| formula | symmetry | case | functional | result |
|---|---|---|---|---|
| InGa$_{2}$As$_{3}$ | Cc | Mg replacing Ga, Wyckoff site 4a, x = 0.5, y = 0.25, z = -0.0 | hybrid DFT (HSE06) | (-/0) charge transition level above the VBM 0.02 eV; (-/0) charge transition level below the CBM 0.99 eV |
| Cd$_{0.944}$Pb$_{0.056}$Se | P6$_{3}$mc | random alloy | hybrid DFT (HSE06) | calculated bandgap energy 1.39 eV |
| AlSbAs (36.4% As) | F$\bar{4}$3m | random alloy | r²SCAN+rVV10 | formation energy -0.35 eV/atom |
| GaAlP2 | R3m | Al vacancy, in the growth that favours it most | r²SCAN with HSE06 band edges | E$_{f}$(q = +3, E$_{F}$ = E$_{VBM}$) 1.26 eV; E$_{f}$(q = +2, E$_{F}$ = E$_{VBM}$) 2.15 eV; E$_{f}$(q = +1, E$_{F}$ = E$_{VBM}$) 2.60 eV; E$_{f}$(q = 0, E$_{F}$ = E$_{VBM}$) 3.98 eV; E$_{f}$(q = -2, E$_{F}$ = E$_{VBM}$) 5.85 eV; E$_{f}$(q = -3, E$_{F}$ = E$_{VBM}$) 7.43 eV |
| (1 3 2)-oriented Sr$_{13}$Rh$_{2}$ surface | P$\bar{1}$ | outermost layer Sr (out of Sr$_{9}$Rh$_{2}$), subsurface 2 Sr, Sr$_{8}$Rh$_{2}$ (out of Sr$_{9}$Rh$_{2}$) and 2 Sr | DFT (r2SCAN) | E$_{surf}$ 0.46 J/m^2 |
| sulvanite (Cu$_{3}$VS$_{4}$) | - | missing Cu atom, under the most favorable growth conditions for the defect | r²SCAN with HSE06 band edges | energy of defect formation with the Fermi level at the gap centre 0.31 eV |
| half-Heusler ScPtSb | F-43m | O on Sb's site | r²SCAN with HSE06 band edges | (-/0) charge transition level above the VBM 0.02 eV; (-/0) charge transition level below the CBM 0.92 eV; (2-/-) charge transition level above the VBM 0.41 eV; (2-/-) charge transition level below the CBM 0.52 eV; (3-/2-) charge transition level above the VBM 0.64 eV; (3-/2-) charge transition level below the CBM 0.30 eV |
| KAu(IO$_{3}$)$_{4}$ | C2 | self-trapped hole | DFT (r2SCAN) | self-trapping energy 0.72 eV; E$_{t}$ − E$_{v}$ 2.09 eV; lattice distortion energy 1.37 eV |